According to r2SCAN+rVV10, TiNi2Cu (space group I-4m2) has an electronic DOS in a window of about ±0.2 eV centered on the Fermi energy of 0.343 states/eV per atom and a mean Fermi speed of 4.465 10⁵ m/s.